Calculated properties

rVV10 predicts that monoclinic C2N2S4 (space group P2_1/c) has an atomic volume of 21.2 A^3/atom. SCAN predicts that tetragonal LiO2Br (space group P4_2/ncm) (+1.2% biaxial strain in the (001) plane) has a theoretical VBM–CBM gap of 1.97 eV. PET-MAD-S 1.6 (machine-learned potential) predicts that cubic CsVN2 (space group Fd-3m) has a bulk modulus B of 107 GPa. GW (G₀W₀@r2SCAN) predicts that Hg2TeS (space group P1) (+3.6% uniaxial strain along [100], other dimensions held) has a theoretical lowest direct bandgap of 1.600 eV. HSE12 gives PbBeZn2Te4 (space group P3m1) an electron effective mass m* of 0.74 m0. r2SCAN predicts that CaIrO3-type ferric oxide (+2.4% biaxial strain in the (010) plane, other dimensions held) has an average distance from each atom to its closest neighbor of 2.015 Å, a shortest O–neighbor distance in the first coordination shell of 2.003 Å and a longest O–neighbour distance in the first coordination sphere of 2.093 Å. r2SCAN predicts that tetragonal CrCo7 (space group P4/mmm) (-3% biaxial strain in the (001) plane) has a total magnetic moment per atom of 1.84 μB/atom. LDA predicts that triclinic Pb4H6Cl10Si4 (space group P-1) has an electron effective mass m* of 1.22 m0. vdW-DF-cx gives cubic UPdZn4 (space group F-43m) a total magnetic moment per atom of 0.50 μB/atom. vdW-DF-cx predicts that triclinic C12H10Cl2CdN2O4 (space group P-1) has a theoretical lowest direct bandgap of 2.374 eV. PET-OMat-S (machine-learned potential) predicts that cubic TiCuNiGa (space group F-43m) has a lowest optical-branch frequency at the BZ center (negative for an imaginary mode) of 137.0 1/cm. HSE06 predicts that α-lead(II) oxide (space group P4/nmm) (+2% uniaxial strain along [100]) has a theoretical VBM–CBM gap of 1.89 eV. In experiments on unstrained PbO (tetragonal, P4/nmm), the band gap is 1.9 eV (indirect).